H_O in the TiN(001)–m-HfO2(010)–TiN(001) capacitor stack with 7.5 surplus O per nm², 2.0 angstrom from the electrode's outer atomic plane at interface no. 1, bonding partners 1 Hf and 1 Ti, 9.4×10¹³ per square centimetre
functional: LAK
remark: one site in one model; the defect moves or rebonds away from this site; includes a wider rearrangement of the stack; another form of the defect shifts it differently; only its sign was checked against measurements
shift of the electron barrier (positive if the effective work function rises): -0.07 eV